Simulation summary

Task: estimate the harmonic transition-state theory on optB88-vdW//rev-vdW-DF2 result for cyclo[CCHCHCH(O)CHCH]_ads → cyclo[CCCHCH(O)CHCH]_ads + H_ads at the ruthenium (10-15) surface (remark: the same calculation in rev-vdW-DF2 missed its lab check on barriers).
Answer: log10 of the forward rate coefficient in s⁻¹ at 200 °C 5.9, log10 of the forward rate coefficient in s⁻¹ at 300 °C 7.2, log10 of the forward rate coefficient in s⁻¹ at 400 °C 8.1 and base-10 logarithm of the per-site reverse rate constant in s⁻¹ at 300 °C and unit coverages 6.0

Task: estimate the harmonic transition-state theory on optB88-vdW//rev-vdW-DF2 result for the reaction SiCH3* + H* → CH4* + Si* on Si-terminated MnP-type RhSi(011) (axes b < a < c) (remark: the same calculation in rev-vdW-DF2 missed its lab check on barriers).
Answer: base-10 logarithm of the per-site forward rate constant in s⁻¹ at 200 °C and unit coverages -6.2, base-10 logarithm of the per-site forward rate constant in s⁻¹ at 300 °C and unit coverages -2.9, base-10 logarithm of the per-site forward rate constant in s⁻¹ at 400 °C and unit coverages -0.5 and base-10 logarithm of the per-site reverse rate constant in s⁻¹ at 300 °C and unit coverages -4.1

Q: What does harmonic transition-state theory on r²SCAN+rVV10//rev-vdW-DF2 give for the dissociation of adsorbed SiH₂Cl₂ into adsorbed SiH₂Cl and Cl on the Ni/Si-terminated NiSi(111) surface (remark: the same calculation in rev-vdW-DF2 missed its lab check on barriers; the saddle is mainly another motion than the bond's breaking; further bonds break past the saddle)?
A: The log10 of the forward rate coefficient in s⁻¹ at 200 °C is 9.3, the log10 of the forward rate coefficient in s⁻¹ at 300 °C is 9.8, the log10 of the forward rate coefficient in s⁻¹ at 400 °C is 10.1, the base-10 logarithm of the per-site reverse rate constant in s⁻¹ at 300 °C and unit coverages is -3.1 and the log10 of the reactive sticking coefficient at 300 °C is -2.6.

Task: estimate the harmonic transition-state theory on optB88-vdW//rev-vdW-DF2 result for OSiO* → SiO* + O* on the Si-terminated NiSi₂(111) surface (remark: the same calculation in rev-vdW-DF2 missed its lab check on barriers).
Answer: log10 of the forward rate coefficient in s⁻¹ at 200 °C -5.2, log10 of the forward rate coefficient in s⁻¹ at 300 °C -1.9, log10 of the forward rate coefficient in s⁻¹ at 400 °C 0.5 and base-10 logarithm of the per-site reverse rate constant in s⁻¹ at 300 °C and unit coverages 8.2

Q: What does harmonic transition-state theory on RPBE//rev-vdW-DF2 give for F–H bond cleavage in adsorbed HF, leaving F* and H*, on CoAl(110) with mixed Al/Co termination?
A: The log10 of the forward rate coefficient in s⁻¹ at 200 °C is 9.5, the log10 of the forward rate coefficient in s⁻¹ at 300 °C is 9.9, the log10 of the forward rate coefficient in s⁻¹ at 400 °C is 10.1, the base-10 logarithm of the per-site reverse rate constant in s⁻¹ at 300 °C and unit coverages is 1.7 and the log10 of the reactive sticking coefficient at 300 °C is -3.2.

Task: estimate the harmonic transition-state theory on optB88-vdW//rev-vdW-DF2 result for the reaction H2* + Cl* → HCl* + H* on Si-terminated C54-TiSi2(111) (remark: the same calculation in rev-vdW-DF2 missed its lab check on barriers; DFT didn't follow the whole path).
Answer: base-10 logarithm of the per-site forward rate constant in s⁻¹ at 200 °C and unit coverages 0.0, base-10 logarithm of the per-site forward rate constant in s⁻¹ at 300 °C and unit coverages 1.6, base-10 logarithm of the per-site forward rate constant in s⁻¹ at 400 °C and unit coverages 2.8 and base-10 logarithm of the per-site reverse rate constant in s⁻¹ at 300 °C and unit coverages 9.3

Task: estimate the harmonic transition-state theory on RPBE//rev-vdW-DF2 result for *Al(CH₃)₂Cl → *Al(CH₃)₂ + *Cl over Ni(111) (remark: a bond is so stretched that an adsorbate may be little more than its pieces; a pose with a barely broken bond is lower; the path may not begin at the reactant's pose; it probably has a faster way to split).
Answer: log10 of the forward rate coefficient in s⁻¹ at 200 °C 12.4, log10 of the forward rate coefficient in s⁻¹ at 300 °C 12.3 and log10 of the forward rate coefficient in s⁻¹ at 400 °C 12.3

Q: What does harmonic transition-state theory on optB88-vdW//rev-vdW-DF2 give for the reaction Ti(N(CH3)2)2(NH)* → Ti(N(CH3)2)2* + NH* on N/Ti-terminated TiN(100) (remark: the same calculation in rev-vdW-DF2 missed its lab check on barriers)?
A: The log10 of the forward rate coefficient in s⁻¹ at 200 °C is -14.4, the log10 of the forward rate coefficient in s⁻¹ at 300 °C is -9.7, the log10 of the forward rate coefficient in s⁻¹ at 400 °C is -6.4 and the base-10 logarithm of the per-site reverse rate constant in s⁻¹ at 300 °C and unit coverages is 6.8.

Q: What does harmonic transition-state theory on rev-vdW-DF2 give for *MoOCl₂ → *MoOCl + *Cl over Mo(110) (remark: this method missed its lab check on barriers)?
A: The log10 of the forward rate coefficient in s⁻¹ at 200 °C is 11.1, the log10 of the forward rate coefficient in s⁻¹ at 300 °C is 11.4, the log10 of the forward rate coefficient in s⁻¹ at 400 °C is 11.5 and the base-10 logarithm of the per-site reverse rate constant in s⁻¹ at 300 °C and unit coverages is 5.8.

Task: estimate the harmonic transition-state theory on r²SCAN+rVV10//rev-vdW-DF2 result for the reaction Rh(CH2CHCH2)3* → Rh(CH2CHCH2)2* + CH2CHCH2* on Rh(111) precovered with 3.8 NH per nm² (1.57 nm² cell) (remark: the same calculation in rev-vdW-DF2 missed its lab check on clean surfaces' barriers; only an estimate, as no saddle converged; the slab's lower magnetic state isn't used; may be too fast, as any rise to the separated fragments isn't counted).
Answer: log10 of the forward rate coefficient in s⁻¹ at 200 °C 8.5, log10 of the forward rate coefficient in s⁻¹ at 300 °C 9.3 and log10 of the forward rate coefficient in s⁻¹ at 400 °C 9.9

Task: estimate the harmonic transition-state theory on RPBE//rev-vdW-DF2 result for SiHOH* dissociation to OH* + SiH* on Si-terminated MoSi₂(112) (tetragonal phase).
Answer: log10 of the forward rate coefficient in s⁻¹ at 200 °C 8.3, log10 of the forward rate coefficient in s⁻¹ at 300 °C 9.0 and log10 of the forward rate coefficient in s⁻¹ at 400 °C 9.6

Q: What does harmonic transition-state theory on RPBE//rev-vdW-DF2 give for the reaction CHCCHC* → CCHC* + CH* on Ir(111) (remark: a much lower path may exist)?
A: The log10 of the forward rate coefficient in s⁻¹ at 200 °C is -0.2, the log10 of the forward rate coefficient in s⁻¹ at 300 °C is 2.1, the log10 of the forward rate coefficient in s⁻¹ at 400 °C is 3.7 and the base-10 logarithm of the per-site reverse rate constant in s⁻¹ at 300 °C and unit coverages is 1.3.

Q: What does harmonic transition-state theory on RPBE//rev-vdW-DF2 give for the reaction Ta((CH3)3CN)(N(CH3)2)3(NH2)* → Ta((CH3)3CN)(HN(CH3)2)(N(CH3)2)2(NH)* on N-terminated ε-TaN(10-11)?
A: The log10 of the forward rate coefficient in s⁻¹ at 200 °C is -1.0, the log10 of the forward rate coefficient in s⁻¹ at 300 °C is 1.3, the log10 of the forward rate coefficient in s⁻¹ at 400 °C is 3.0 and the log10(k_rev/s⁻¹) at 300 °C is 1.0.

Q: What does harmonic transition-state theory on rev-vdW-DF2 give for CCHCHC* dissociation to 2 CHC* on the Si termination of NbSi₂(10-12) (remark: this method missed its lab check on barriers)?
A: The log10 of the forward rate coefficient in s⁻¹ at 200 °C is -2.5, the log10 of the forward rate coefficient in s⁻¹ at 300 °C is 0.3, the log10 of the forward rate coefficient in s⁻¹ at 400 °C is 2.3 and the base-10 logarithm of the per-site reverse rate constant in s⁻¹ at 300 °C and unit coverages is -0.3.

Task: estimate the harmonic transition-state theory on RPBE//rev-vdW-DF2 result for the reaction Ir(CH2CHCH2)(CO)3* → Ir(CH2CHCH)(CO)3* + H* on Al/Ir-terminated IrAl(110).
Answer: log10 of the forward rate coefficient in s⁻¹ at 200 °C 5.4, log10 of the forward rate coefficient in s⁻¹ at 300 °C 6.8, log10 of the forward rate coefficient in s⁻¹ at 400 °C 7.8, base-10 logarithm of the per-site reverse rate constant in s⁻¹ at 300 °C and unit coverages 5.7 and log10 of the reactive sticking coefficient at 300 °C 0.0

Q: What does harmonic transition-state theory on RPBE//rev-vdW-DF2 give for the formation of Mo(HF)(NH)* from Mo(NH₂)F* on the Mo/N-terminated (001) surface of β-Mo₂N?
A: The log10 of the forward rate coefficient in s⁻¹ at 200 °C is -8.5, the log10 of the forward rate coefficient in s⁻¹ at 300 °C is -4.4, the log10 of the forward rate coefficient in s⁻¹ at 400 °C is -1.5 and the log10(k_rev/s⁻¹) at 300 °C is 11.6.